Calculated properties

With HSE06+D3(BJ), we obtain for Ti2Mo2S5Te3 (P3m1) (+2.25% strain along [1-100], no Poisson relaxation) a density of states within about 0.4 eV of the Fermi level of 0.192 states/eV per atom, an energy relative to the unstrained cell of 4.406 meV/atom and a uniaxial stress, positive in tension of 3.481 GPa.

With r2SCAN meta-GGA, we obtain for Hf2RhAu3 (P4mm) (-0.5% uniaxial strain along [110]) a mean transverse strain of 0.122 %.

Calculations on Lu2S3 (Pnma) with DSH yield a computed smallest direct gap of 1.843 eV.

With r2SCAN meta-GGA, we obtain for CuBS2 (I-42d) ((100) plane strained biaxially by +1.5%) (remark: without LO-TO splitting) a highest zone-center phonon frequency of 640 cm-1.

Calculations on Ba2SCl2 (P-3m1) with HSE06+D3 (remark: without LO-TO splitting) yield a highest zone-center phonon frequency of 196 cm-1.

Calculations on Sr2CdO3 (Imm2) ((001) plane strained biaxially by +0.8%) with SevenNet-l3i5 (machine-learned potential) yield an energy relative to the unstrained cell of 1.085 meV/atom and a mean in-plane stress, positive in tension of 1.305 GPa.

Calculations on SrZnO2 (R-3m) with r2SCAN meta-GGA (remark: doubtful) yield a hole mass (harmonic mean over directions) of 1.105 m_e.

With SevenNet-0 (machine-learned potential), we obtain for Ca2ZnIn3 (Cm) a lowest optical phonon at the zone centre (negative if imaginary) of 49.90 cm⁻¹.

With DFT (PBEsol), we obtain for Au5Ag (P-62m) (remark: without LO-TO splitting) a highest zone-center phonon frequency of 155 cm-1.

Calculations on NiPt3Co4 (C222) with HSE06 hybrid DFT (remark: doubtful: the cell isn't fully relaxed) yield a formation energy of -0.34 eV/atom.

With DFT (PBEsol), we obtain for Rb2H2SSe (Pm) a volume of 26.9 Å³/atom.

With HSE06 hybrid DFT, we obtain for TiGeO4 (I-4m2) ((001) plane strained biaxially by -2%) a computed band gap of 4.17 eV.

With MS0, we obtain for ZnTiF6 (Fm-3m) (remark: doubtful) a mean electron effective mass of 7.70 m_e.

Calculations on P2O2Te (I4/mmm) with DFT (PBEsol) yield a density of states within about 0.2 eV of the Fermi level of 0.234 states/eV per atom.

With rev-vdW-DF2, we obtain for CSe2 (Pa-3) (remark: without LO-TO splitting) a highest zone-center phonon frequency of 1239 cm-1.

With DFT (PBEsol), we obtain for YScO2S (P4mm) a volume of 16.6 Å³/atom.

With PET-OMAD-S (machine-learned potential), we obtain for Ba3AsCl3 (Pm-3m) a lowest optical phonon at the zone centre (negative if imaginary) of 33.98 cm⁻¹.

Calculations on Ti3Ni2Zn3 (P-62m) with r2SCAN meta-GGA yield a formation energy of -0.31 eV/atom.

With mTASK, we obtain for Rb2TlInBr4 (P2/m) a mean electron effective mass of 0.69 m_e.

With r²SCAN+rVV10, we obtain for Cr3Bi2 (R-3m) a formation energy of 0.61 eV/atom.

With WC, we obtain for Sc2Ru3In (Cmmm) a density of states within about 0.2 eV of the Fermi level of 1.010 states/eV per atom.

With r²SCAN+D3(BJ)-ATM, we obtain for Ba2AlTaO6 (Fm-3m) a volume of 12.6 Å³/atom.

With HSE06 hybrid DFT, we obtain for HgPbS2 (P-4m2) (at 1 GPa) a change in volume of -2.038 %.

With HSE06 hybrid DFT, we obtain for Rh2AgZn3 (P4/mmm) an elastic constant C33 of 199.0 GPa, an elastic constant C44 of 71.24 GPa, a Poisson's ratio (Hill average) of 0.299, a longitudinal speed of sound in a polycrystal of 4.728 km/s, a transverse speed of sound in a polycrystal of 2.531 km/s and an elastic Debye temperature of 347.3 K.

Calculations on Ge2Sn (P4/nmm) with DFT-LDA yield a density of states within about 0.2 eV of the Fermi level of 0.491 states/eV per atom.

With DFT-LDA, we obtain for CuGaAl (P4/nmm) a formation energy of -0.18 eV/atom.

With r2SCAN meta-GGA, we obtain for WCoPt (Imm2) a lattice constant a of 2.702 Å, a lattice constant b of 3.702 Å, a lattice constant c of 8.181 Å, a density of 17.77 g/cm³, a mean distance to the nearest neighbour of 2.610 Å and a shortest distance from Pt to its first shell of neighbours of 2.633 Å.

Calculations on GeInSbSe (P3m1) with B3PW91 yield a computed band gap of 0.98 eV.

With DFT (PBEsol), we obtain for Pt2Cu5Ni (I4/mmm) a density of states within about 0.4 eV of the Fermi level of 0.883 states/eV per atom, a shear modulus (Hill average) of 69.87 GPa, a Young's modulus (Hill average) of 188.4 GPa, a highest zone-centre vibration of the computed cell of 261.9 cm⁻¹, an energy of mixing from PtNi3 and PtCu3 in the Pm-3m structure of 22.98 meV/atom and a Poisson's ratio (Hill average) of 0.348.

Calculations on ZrNbVN3 (P-3m1) with r2SCAN meta-GGA yield a formation energy of -1.37 eV/atom.

Calculations on RbLiHgTe (F-43m) with DFT (PBEsol) yield a volume of 30.4 Å³/atom.

Calculations on TaZr4TiN6 (P4mm) with DFT (PBEsol) yield a lowest optical phonon at the zone centre (negative if imaginary) of 82.18 cm⁻¹.